DFT-r2SCAN run on F3RbSn (R3c, rhombohedral) finished: density = 4.06 g/cm³, energy above competing phases = 41 meV/atom, cohesive energy = 3.99 eV/atom
r2SCAN+rVV10 run on InScSe2 (R-3m, rhombohedral) finished: density = 5.27 g/cm³, energy above competing phases = 36 meV/atom, cohesive energy = 4.43 eV/atom
DFT-r2SCAN run on Sr2Pt2Cd (Immm) finished: density = 9.04 g/cm³, energy above competing phases = 1 meV/atom, cohesive energy = 4.02 eV/atom, states at Fermi level = 0.45 per eV per atom
DFT-r2SCAN run on LaRu4Y (F-43m, cubic) finished: density = 9.55 g/cm³, energy above competing phases = 77 meV/atom, cohesive energy = 5.70 eV/atom, states at Fermi level = 0.89 per eV per atom
DFT-r2SCAN run on ThAs (Fm-3m) finished: density = 9.38 g/cm³, energy above competing phases = -232 meV/atom, cohesive energy = 6.01 eV/atom, states at Fermi level = 0.65 per eV per atom
DFT-r2SCAN run on HfInPt2 (Fm-3m, cubic) finished: density = 15.92 g/cm³, cohesive energy = 5.93 eV/atom, states at Fermi level = 0.467 per eV per atom
DFT-r2SCAN run on BaSm2O4 (Pnma) finished: density = 7.19 g/cm³, energy above competing phases = -27 meV/atom
DFT-r2SCAN run on CaNPd (P4/mmm, tetragonal) finished: density = 5.46 g/cm³, energy above competing phases = 55 meV/atom, cohesive energy = 4.28 eV/atom, states at Fermi level = 0.52 per eV per atom
DFT-r2SCAN run on O8TlV3 (Pc, monoclinic) finished: density = 3.70 g/cm³, energy above competing phases = 25 meV/atom, cohesive energy = 5.55 eV/atom
DFT-r2SCAN run on LiSb2Sn2Te (R-3m, rhombohedral) finished: density = 5.91 g/cm³, energy above competing phases = 60 meV/atom, cohesive energy = 2.87 eV/atom, states at Fermi level = 0.04 per eV per atom
DFT-r2SCAN run on β-WB (Cmcm) finished: density = 15.62 g/cm³, energy above competing phases = 15 meV/atom, cohesive energy = 7.44 eV/atom, states at Fermi level = 0.38 per eV per atom [experimental value: density 16 g/cm³ (β); WB (tetragonal, I41/amd): cohesive energy 7.73 eV per atom (atomization energy from thermochemical data at 298 K)]
DFT-r2SCAN run on OsSnZr (P-62m, hexagonal) finished: density = 11.71 g/cm³, energy above competing phases = -16 meV/atom, cohesive energy = 6.09 eV/atom, states at Fermi level = 0.20 per eV per atom
DFT-r2SCAN run on Na2O12Sr2U3 (R-3m, rhombohedral) finished: density = 7.28 g/cm³, energy above competing phases = 44 meV/atom, cohesive energy = 6.13 eV/atom
DFT-r2SCAN run on LuPt2 (Imma, orthorhombic) finished: density = 16.29 g/cm³, energy above competing phases = 164 meV/atom, cohesive energy = 6.29 eV/atom, states at Fermi level = 0.47 per eV per atom
DFT-r2SCAN run on chalcopyrite Sb2SiZn finished: density = 5.10 g/cm³
DFT-r2SCAN run on molybdenum dioxide (I41/amd, tetragonal) finished: density = 6.62 g/cm³, cohesive energy = 5.69 eV/atom, states at Fermi level = 0.334 per eV per atom [experimental value: MoO2 (P21/c): density 6.47 g/cm³ (given as specific gravity), cohesive energy 6.03 eV per atom (atomization enthalpy at 298 K, from measured heats, thermochemical cycle)]